dicobalt phosphide (Co$_2$P) in Fm$\bar{3}$m by PBE => E$_f$ -0.58 eV per atom; vs lab value: Co2P (Pnma): formation enthalpy = -196 kJ/mol (298 K)
Nb5 S2 Te2 in C2/m by r2SCAN+rVV10 => E$_f$ -0.77 eV per atom
thallium tetrafluoroborate (TlBF$_4$) in I4$_1$/amd by r2SCAN => theoretical bandgap energy 6.34 eV
In$_4$AsP$_3$ structure under an imposed strain of +1.8% by HSE with spin-orbit coupling, exact exchange interpolated by composition => height of the lowest X or L conduction-band minimum 0.915 eV
Os(0001) with a lattice strain of +1% (25 °C, 1000 Pa) by PBE => lowest exchange energy E$_{ex}$ with the second layer 0.00 eV, activation energy for O + H 1.61 eV, OH + H activation energy (E$_a$) 0.82 eV
B2 YAl by r2SCAN+rVV10 => mass per unit volume 4.15 g/cc, energy relative to competing phases 39 meV per atom, cohesive energy 4.49 eV per atom, density of states at the Fermi level 0.31 per eV per atom; vs lab value: YAl (Cmcm): density = 3.921 g/cm³ (X-ray density)
Cd2 Eu1 Sb2 in P$\bar{3}$m1, face: (0 0 1) by a learned potential, on slabs that it relaxed and DFT didn't => mean surface energy γ of the equilibrium morphology (slabs relaxed by ML force field, not by DFT) 0.47 J/m2, fractional contribution of the dominant facet family to the Wulff surface area, using MLFF-relaxed rather than DFT-relaxed slabs 85 %, flatness of the equilibrium crystal shape from slabs relaxed with a machine-learning potential rather than DFT 1.04, elongation of the Wulff construction from slabs optimized with a machine learning interatomic potential but not with DFT 1, sphericity of the equilibrium crystal shape from slabs relaxed with a machine-learning potential rather than DFT 0.84, {001} contribution to the surface area of the equilibrium crystal shape (ECS), from slabs optimized with an ML potential rather than DFT 15 %
Ba1 S3 Zn2 in Cmcm by r2SCAN => magnetic moment 0.00 μB per atom
Ca1 F6 Hg2 in Immm by r2SCAN+rVV10 => mass per unit volume 7.42 g/cc, cohesive energy 3.51 eV per atom
Cu1 Pt2 Zn1 in I4/mmm by r2SCAN => E$_f$ -0.42 eV per atom
As1 La2 Te1 in P4/mmm by PBE => mass per unit volume 6.25 g/cc, cohesive energy 5.04 eV per atom, density of states at the Fermi level 0.42 per eV per atom
(110) Ni1 Sc1 surface in Pm$\bar{3}$m, no spin by r2SCAN => E$_{vac}$ − E$_F$ 3.59 eV